Computed values

When the etch step (*O)2SiF2 + CF2(g) → (*O)SiF2-CF2-*O (CF2 inserting into the Si-O back bond; once the site has reacted with 1 HF) on noncrystalline SiO2 surface with 4.1 OH per 100 Å² (Si–F = 1.57/1.58 Å and Si–O = 1.59/1.61 Å for one Si of the site before scission of its 1.61 Å bond, 1.45 nm² supercell) is calculated with HSE06-D3(BJ)//r2SCAN+rVV10 with a CCSD(T) cluster correction (remark: r2SCAN+rVV10 missed its lab check on barriers; one patch of a glass that a learned potential made; one site of one small amorphous model; the surface is metastable, as it has a lower form), the activation energy from the adsorbed state is 0.97 eV, the transition-state energy minus the sum of the isolated reactant energies is 0.62 eV and the reverse barrier height is 1.25 eV.

We ran HSE06-D3(BJ)//r2SCAN+rVV10 with a CCSD(T) cluster correction on the reaction BH2* + H* → BH* + H2(g) (elimination from an adsorbed fragment; the group's H leaves with the other site's H, and its B atom bonds to that site) at two bonded surface atoms (Si-BH2 and Si-H) on otherwise H-terminated Si(110) (cell area 1.25 nm²) (remark: not checked against measurements; an unconfirmed saddle) and found that its activation energy E_a is 2.19 eV and its reverse barrier from the adsorbed products is 0.17 eV.